{"formula": "half-Heusler NbCoSb", "sg": "F-43m", "xc": "the relaxation of a second structure type (r2SCAN)", "E_g (DFT, ZrBeSi-type) [eV]": 0.00}
{"formula": "half-Heusler CePtBi", "xc": "the relaxation of a second structure type (r2SCAN)", "E_g (DFT, ZrBeSi-type) [eV]": 0.00}
{"formula": "half-Heusler ScNiBi", "sg": "F4̄3m", "xc": "the relaxation of a second structure type (r2SCAN)", "E_g (DFT, ZrBeSi-type) [eV]": 0.00}